Computed values

- HgTe4 (P3_121, trigonal), temperature: 300, bands: hse06, carriers: electrons, doping: 19: AMSET without the carriers' screening of phonons (r2SCAN's bands fitted to HSE06's, with spin-orbit coupling) Seebeck coefficient with 10¹⁹ electrons per cm³ at 300 K by AMSET -245 μV/K, peak power factor with electrons at 300 K by AMSET 19.9 μW/(cm K²), peak power factor with electrons at 300 K by AMSET along the best axis 32.7 μW/(cm K²), ratio of the best axis's peak power factor with electrons at 300 K by AMSET to the worst axis's at that doping 2.1, peak figure of merit with electrons at 300 K for an assumed lattice 0.25
- InAgS2 (311) (Fd-3m, cubic): r2SCAN (remark: may be polar) surface energy 0.6 J/m²
- CdYLa6 (P-62c, hexagonal): r2SCAN density 6.25 g/cm³, energy above competing phases 54 meV/atom, cohesive energy 3.67 eV/atom, states at Fermi level 1.11 per eV per atom
- IrSi3As3 (P21): r2SCAN energy of formation -0.3 eV per atom
- ordered Ge0.75Si0.25S2 (P1, triclinic): optB86b-vdW energy of formation -0.4 eV per atom
- Al12Ru4Er3 (P6_3/mmc, hexagonal): HSE06 (remark: 4f levels left out) computed band gap 0.0 eV
- Ta2CaSbO3N3 (01-12) (R3, rhombohedral): r2SCAN surface energy 1.0 J/m²
- GaBiO4 (Cmmm, orthorhombic): r2SCAN net moment 0.0 μB per atom
- Al18Fe8Si5 (11-23) (R-3, rhombohedral), nonmagnetic calculation: r2SCAN (remark: perhaps lowered by a distortion) surface energy 1.7 J/m²
- GeTa8TeO25 (I-4, tetragonal): HSE06 net moment 0.0 μB per atom
- MgBiSeI3 (P3m1, trigonal): r2SCAN+rVV10 bulk modulus 20 GPa
- Cd3Hg3RbGeAs3S12 (21-31) (R3, rhombohedral): r2SCAN+rVV10 surface energy 0.5 J/m²
- SnIn2CdP4 (I-42m, tetragonal): r2SCAN+rVV10 net moment 0.0 μB per atom
- Ru2Ta (Pnma, orthorhombic), spin-orbit: if heavy: the Boltzmann equation for a metal (on r2SCAN's electron-phonon coupling, with PBEsol's spin-orbit correction) phonon-limited resistivity at 300 K 40.80 μΩ cm, phonon-limited resistivity at 300 K along the best direction in r2SCAN, with any correction for spin-orbit coupling 32.32 μΩ cm, ratio of the highest to the lowest resistivity by direction in r2SCAN, with any correction for spin-orbit coupling 2.36, mean free path of electrons at 300 K 4.1 nm, Drude lifetime of the electrons at 300 K in r2SCAN, with any correction for spin-orbit coupling 9.8 fs, resistivity at 300 K of a square wire 8 nm wide in r2SCAN, with any correction for spin-orbit coupling 43.0 μΩ cm
- Nb2Ca4O9 (P3c1, trigonal): HSE06 computed band gap 5.0 eV
- BeSi3B21P3 (Pm): a learned potential, on a structure that the potential relaxed and DFT didn't volume by a learned potential, on a structure that it relaxed and DFT didn't 9.56 Å³ per atom, formation energy by a learned potential, on a structure that it relaxed and DFT didn't -0.163 eV per atom, energy above rivals by a learned potential, on a structure that it relaxed and DFT didn't 89 meV per atom
- Ni2Pd3 (P4/m): r2SCAN net moment 0.6 μB per atom
- Hf2YCaN4 (111) (P2/m, monoclinic): r2SCAN surface energy 1.3 J/m²
- pyrochlore V2Lu2O7 (Fd-3m, cubic), temperature: 300: Boltzmann equation in the hybrid HSE06 mean width of the phonons, as a share of their frequency, at 300 K by the Boltzmann equation in HSE06 17.12 %
- Y2O2Se (P-3m1), temperature: 300: Boltzmann equation in PET-MAD, on a structure that the potential relaxed and DFT didn't mean lattice thermal conductivity at 300 K by the Boltzmann equation in a learned potential 12.82 W/(m K), lattice thermal conductivity in its best direction at 300 K by the Boltzmann equation in a learned potential 13.53 W/(m K), lattice thermal conductivity in its worst direction at 300 K by the Boltzmann equation in a learned potential 11.39 W/(m K), ratio of the best direction's lattice thermal conductivity to the worst's at 300 K by the Boltzmann equation in a learned potential 1.19, mean lattice thermal conductivity with one isotope of each element at 300 K by the Boltzmann equation in a learned potential 13.37 W/(m K), mean width of the phonons, as a share of their frequency, at 300 K by the Boltzmann equation in a learned potential 1.22 %
- SrGaC3 (P6/mmm): r2SCAN computed band gap 0.0 eV
- GaInCs2Te4 (C2/c, monoclinic): r2SCAN+rVV10 shear modulus 7 GPa, Young's modulus 19 GPa
- beta-PtI2 (P21/c): r2SCAN computed band gap 1.4 eV
- TiMgF6 (R-3, rhombohedral): r2SCAN bulk modulus 17 GPa